Crystal	Symmetry	Case	Method	Volume [Å^3/atom]
FeSi-type RuSi	P213, No. 198	-	LDA	13
trigonal AlGa2InSe4	P3m1, No. 156	under biaxial strain of -1% in the (0001) plane	PET-MAD-S 1.6+D3(BJ) (machine-learned potential)	25